DFT results

## Ru(0001)–amorphous SiO2–Ru(0001) junction with O added at an areal density of 1.1 nm⁻², model's 3 O atoms bonded to two Si and one Ru in the amorphous SiO2 in a stack
PBEsol on r2SCAN geometries results
remark: atoms' shifts narrowly missed their lab check; one small model of the interface; the shift's zero is unsure by a few tenths of an eV
mean initial-state O 1s binding-energy shift (relative to the mean line 3 to 5.5 Å from the metal in the amorphous SiO2): 0.78 eV
lowest initial-state O 1s binding-energy shift (relative to the mean line 3 to 5.5 Å from the metal in the amorphous SiO2): 0.68 eV
highest initial-state O 1s binding-energy shift (relative to the mean line 3 to 5.5 Å from the metal in the amorphous SiO2): 0.88 eV

## amorphous In-Ga-Zn oxide (In:Ga:Zn = 2:1:1), 13 O atoms (those within 4 Å of the defect) at an O vacancy holding one H (charge +1; as H on metal; the missing O was bonded to 2 In and 2 Zn; nearest metals Zn at 2.0 Å, In at 2.2 Å, In at 2.2 Å, Zn at 2.5 Å and Zn at 3.5 Å)
r2SCAN meta-GGA results
remark: not checked against measurements; a learned potential made the glass; without the cell's charged background, about 0.2 eV higher per unit of positive charge
mean initial-state O 1s binding-energy shift (relative to the same atoms without the defect): 0.21 eV

## low-density a-InGaZnO4 model with ρ = 5.24 g·cm⁻³, 9 non-hydroxyl O atoms (those within 4 Å of the defect) at interstitial H (charge +1; as a hydroxyl; nearest metals Ga at 2.3 Å, Zn at 2.5 Å, In at 2.6 Å, Ga at 2.8 Å and Zn at 3.4 Å)
r2SCAN meta-GGA results
remark: not checked against measurements; a learned potential made the glass; includes a lasting rearrangement of the glass; without the cell's charged background, about 0.2 eV higher per unit of positive charge
mean initial-state O 1s binding-energy shift (relative to the same atoms without the defect): 0.15 eV

## amorphous 4:2:3 indium-gallium-zinc oxide, 13 O atoms (those within 4 Å of the defect) at an O vacancy (charge 0; the missing O was bonded to 3 In; nearest metals In at 1.6 Å, In at 2.0 Å, In at 2.2 Å, Ga at 3.0 Å and Zn at 3.2 Å)
r2SCAN meta-GGA results
remark: not checked against measurements; a learned potential made the glass
mean initial-state O 1s binding-energy shift (relative to the same atoms without the defect): 0.08 eV

## amorphous Ga-Zn oxide (Ga:Zn = 1:1), 12 O atoms (those within 4 Å of the defect) at an O vacancy holding one H (charge -1; as H on metal; the missing O was bonded to 2 Ga and 1 Zn; nearest metals Ga at 1.9 Å, Zn at 1.9 Å, Ga at 2.4 Å, Zn at 3.2 Å and Ga at 3.3 Å)
r2SCAN meta-GGA results
remark: not checked against measurements; a learned potential made the glass; metals trap two of the electrons, and in HSE06 such forms are almost never as stable as charge +1; without the cell's charged background, about 0.2 eV higher per unit of positive charge
mean initial-state O 1s binding-energy shift (relative to the same atoms without the defect): -0.18 eV

## amorphous In-Ga-Zn oxide (In:Ga:Zn = 2:2:1), 12 non-hydroxyl O atoms (those within 4 Å of the defect) at interstitial H (charge +1; as a hydroxyl; nearest metals In at 2.4 Å, In at 2.6 Å, Ga at 2.7 Å, In at 3.1 Å and In at 3.3 Å)
r2SCAN meta-GGA results
remark: not checked against measurements; a learned potential made the glass; includes a lasting rearrangement of the glass; without the cell's charged background, about 0.2 eV higher per unit of positive charge
mean initial-state O 1s binding-energy shift (relative to the same atoms without the defect): 0.08 eV

## amorphous Ga-Zn oxide (Ga:Zn = 1:5), 11 O atoms (those within 4 Å of the defect) at an O vacancy (charge 0; the missing O was bonded to 4 Zn; nearest metals Zn at 1.5 Å, Zn at 1.7 Å, Zn at 2.0 Å, Zn at 2.1 Å and Zn at 2.8 Å)
r2SCAN meta-GGA results
remark: not checked against measurements; a learned potential made the glass
mean initial-state O 1s binding-energy shift (relative to the same atoms without the defect): 0.08 eV

## amorphous In-Ga-Zn oxide (In:Ga:Zn = 3:1:2), 11 O atoms (those within 4 Å of the defect) at an O vacancy (charge +2; the missing O was bonded to 2 In and 2 Zn; nearest metals Zn at 1.9 Å, In at 2.2 Å, In at 2.3 Å, Zn at 2.5 Å and In at 3.6 Å)
r2SCAN meta-GGA results
remark: not checked against measurements; a learned potential made the glass; without the cell's charged background, about 0.2 eV higher per unit of positive charge
mean initial-state O 1s binding-energy shift (relative to the same atoms without the defect): 0.28 eV

## amorphous ternary oxide containing gallium and zinc in a mole ratio of 1 to 2, 10 O atoms (those within 4 Å of the defect) at an O vacancy (charge +2; the missing O was bonded to 2 Ga and 2 Zn; nearest metals Zn at 1.6 Å, Zn at 2.1 Å, Ga at 2.4 Å, Ga at 2.9 Å and Zn at 3.1 Å)
r2SCAN meta-GGA results
remark: not checked against measurements; a learned potential made the glass; includes a lasting rearrangement of the glass; without the cell's charged background, about 0.2 eV higher per unit of positive charge
mean initial-state O 1s binding-energy shift (relative to the same atoms without the defect): 0.10 eV

## amorphous Y2O3 on amorphous SiO2, model's 7 O atoms bonded to three Y in the amorphous Y2O3 in a stack
PBEsol on HSE06 geometries results
remark: atoms' shifts narrowly missed their lab check; one small model of the interface
mean initial-state O 1s binding-energy shift (relative to the mean line inside the amorphous Y2O3): -0.18 eV
lowest initial-state O 1s binding-energy shift (relative to the mean line inside the amorphous Y2O3): -0.50 eV
highest initial-state O 1s binding-energy shift (relative to the mean line inside the amorphous Y2O3): 0.02 eV

## amorphous In-Ga-Zn oxide (In:Ga:Zn = 2:1:3), 90 O atoms, defect-free, quenched sample 1
r2SCAN meta-GGA results
remark: not checked against measurements; a learned potential made the glass
mean initial-state O 1s binding-energy shift (of the 3 bonded to 1 In, 2 Ga and 1 Zn, relative to the mean of all): 0.40 eV
mean initial-state O 1s binding-energy shift (of the 7 bonded to 1 In, 1 Ga and 1 Zn, relative to the mean of all): -0.11 eV
mean initial-state O 1s binding-energy shift (of the 9 bonded to 1 In, 1 Ga and 2 Zn, relative to the mean of all): 0.09 eV
mean initial-state O 1s binding-energy shift (of the 14 bonded to 1 In and 3 Zn, relative to the mean of all): -0.12 eV

## Ge(001) with an overlayer of Al2O3, model's 6 O atoms bonded to one Al and one Ge in the amorphous Al2O3 in a stack
PBEsol on HSE06 geometries results
remark: atoms' shifts narrowly missed their lab check; one small model of the interface
mean initial-state O 1s binding-energy shift (relative to the mean line inside the amorphous Al2O3): 0.18 eV
lowest initial-state O 1s binding-energy shift (relative to the mean line inside the amorphous Al2O3): -0.21 eV
highest initial-state O 1s binding-energy shift (relative to the mean line inside the amorphous Al2O3): 0.61 eV

## amorphous ternary oxide containing gallium and zinc in a mole ratio of 2 to 1, 13 non-hydroxyl O atoms (those within 4 Å of the defect) at interstitial H (charge +1; as a hydroxyl; nearest metals Ga at 2.4 Å, Ga at 2.5 Å, Zn at 2.8 Å, Zn at 2.9 Å and Zn at 3.3 Å)
r2SCAN meta-GGA results
remark: not checked against measurements; a learned potential made the glass; includes a lasting rearrangement of the glass; without the cell's charged background, about 0.2 eV higher per unit of positive charge
mean initial-state O 1s binding-energy shift (relative to the same atoms without the defect): 0.15 eV

## HfO2 (orthorhombic, (100) orientation) on Al2O3 (amorphous), model's 4 O atoms bonded to four Al in the amorphous Al2O3 in a stack
PBEsol on HSE06 geometries results
remark: atoms' shifts narrowly missed their lab check; one small model of the interface; the band offset between the layers probably has the wrong sign
mean initial-state O 1s binding-energy shift (relative to the mean line inside the orthorhombic HfO2): -0.03 eV
lowest initial-state O 1s binding-energy shift (relative to the mean line inside the orthorhombic HfO2): -0.33 eV
highest initial-state O 1s binding-energy shift (relative to the mean line inside the orthorhombic HfO2): 0.23 eV

## amorphous 5:1:3 indium-gallium-zinc oxide, 13 O atoms (those within 4 Å of the defect) at interstitial H (charge -1; as H on metal; nearest metals In at 1.8 Å, Ga at 2.0 Å, Ga at 2.6 Å, Zn at 2.8 Å and In at 3.4 Å)
r2SCAN meta-GGA results
remark: not checked against measurements; a learned potential made the glass; usually not the lowest form at this charge; without the cell's charged background, about 0.2 eV higher per unit of positive charge
mean initial-state O 1s binding-energy shift (relative to the same atoms without the defect): -0.08 eV

## amorphous 1:2:1 indium-gallium-zinc oxide, 12 O atoms (those within 4 Å of the defect) at interstitial H (charge -1; as H on metal; nearest metals In at 1.8 Å, Ga at 2.2 Å, Ga at 2.7 Å, Zn at 3.1 Å and In at 3.1 Å)
r2SCAN meta-GGA results
remark: not checked against measurements; a learned potential made the glass; usually not the lowest form at this charge; without the cell's charged background, about 0.2 eV higher per unit of positive charge
mean initial-state O 1s binding-energy shift (relative to the same atoms without the defect): -0.14 eV

## amorphous ternary oxide containing indium and zinc in a mole ratio of 1 to 1, 13 non-hydroxyl O atoms (those within 4 Å of the defect) at interstitial H (charge +1; as a hydroxyl; nearest metals Zn at 2.4 Å, In at 2.5 Å, Zn at 2.6 Å, In at 2.7 Å and Zn at 2.7 Å)
r2SCAN meta-GGA results
remark: not checked against measurements; a learned potential made the glass; includes a lasting rearrangement of the glass; without the cell's charged background, about 0.2 eV higher per unit of positive charge
mean initial-state O 1s binding-energy shift (relative to the same atoms without the defect): 0.04 eV

## Al2O3 on InGaZnO4 (both amorphous), model's 7 O atoms bonded to two In, one Ga and one Zn in the amorphous InGaZnO4 in a stack
PBEsol on HSE06 geometries results
remark: atoms' shifts narrowly missed their lab check; one small model of the interface
mean initial-state O 1s binding-energy shift (relative to the mean line inside the amorphous InGaZnO4): 0.10 eV
lowest initial-state O 1s binding-energy shift (relative to the mean line inside the amorphous InGaZnO4): -0.30 eV
highest initial-state O 1s binding-energy shift (relative to the mean line inside the amorphous InGaZnO4): 0.53 eV

## amorphous 4:1:1 indium-gallium-zinc oxide, 13 non-hydroxyl O atoms (those within 4 Å of the defect) at interstitial H (charge -1; as a hydroxyl; nearest metals Ga at 2.4 Å, In at 2.6 Å, In at 2.7 Å, In at 2.8 Å and In at 3.2 Å)
r2SCAN meta-GGA results
remark: not checked against measurements; a learned potential made the glass; metals trap two of the electrons, and in HSE06 such forms are almost never as stable as charge +1; includes a lasting rearrangement of the glass; without the cell's charged background, about 0.2 eV higher per unit of positive charge
mean initial-state O 1s binding-energy shift (relative to the same atoms without the defect): -0.11 eV

## amorphous In-Ga-Zn oxide (In:Ga:Zn = 3:2:1), 14 O atoms (those within 4 Å of the defect) at interstitial H (charge -1; as H on metal; nearest metals In at 1.9 Å, In at 1.9 Å, Zn at 2.7 Å, In at 3.2 Å and In at 3.3 Å)
r2SCAN meta-GGA results
remark: not checked against measurements; a learned potential made the glass; usually not the lowest form at this charge; without the cell's charged background, about 0.2 eV higher per unit of positive charge
mean initial-state O 1s binding-energy shift (relative to the same atoms without the defect): -0.20 eV

## Ga2O3 in the amorphous state, 15 O atoms (those within 4 Å of the defect) at an O vacancy (charge 0; the missing O was bonded to 3 Ga; nearest metals Ga at 1.7 Å, Ga at 1.9 Å, Ga at 3.1 Å, Ga at 3.2 Å and Ga at 3.7 Å)
r2SCAN meta-GGA results
remark: not checked against measurements; a learned potential made the glass; includes a lasting rearrangement of the glass
mean initial-state O 1s binding-energy shift (relative to the same atoms without the defect): -0.08 eV

## HfO2 on (001) Si with a nitrided SiO2 IL, model's 2 O atoms bonded to two Si and one Hf in the amorphous SiO2 on the channel's lower face in a stack
PBEsol on HSE06 geometries results
remark: atoms' shifts narrowly missed their lab check; one small model of the interface; includes this model's interface dipole
mean initial-state O 1s binding-energy shift (relative to the mean line inside the amorphous SiO2 on the channel's upper face): 1.06 eV
lowest initial-state O 1s binding-energy shift (relative to the mean line inside the amorphous SiO2 on the channel's upper face): 0.94 eV
highest initial-state O 1s binding-energy shift (relative to the mean line inside the amorphous SiO2 on the channel's upper face): 1.19 eV

## amorphous ternary oxide containing indium and gallium in a mole ratio of 1 to 5, 14 O atoms (those within 4 Å of the defect) at an O vacancy (charge 0; the missing O was bonded to 2 In and 2 Ga; nearest metals In at 2.0 Å, In at 2.0 Å, Ga at 2.1 Å, Ga at 2.5 Å and Ga at 3.1 Å)
r2SCAN meta-GGA results
remark: not checked against measurements; a learned potential made the glass
mean initial-state O 1s binding-energy shift (relative to the same atoms without the defect): -0.02 eV

## amorphous SiO2 between W(110) electrodes with 1.8 more O per nm², model's 2 O atoms bonded to three W in the amorphous SiO2 in a stack
PBEsol on r2SCAN geometries results
remark: atoms' shifts narrowly missed their lab check; one small model of the interface; the stack has a lower, rebuilt form; the shift's zero is unsure by a few tenths of an eV
mean initial-state O 1s binding-energy shift (relative to the mean line 3 to 5.5 Å from the metal in the amorphous SiO2): 0.52 eV
lowest initial-state O 1s binding-energy shift (relative to the mean line 3 to 5.5 Å from the metal in the amorphous SiO2): 0.48 eV
highest initial-state O 1s binding-energy shift (relative to the mean line 3 to 5.5 Å from the metal in the amorphous SiO2): 0.56 eV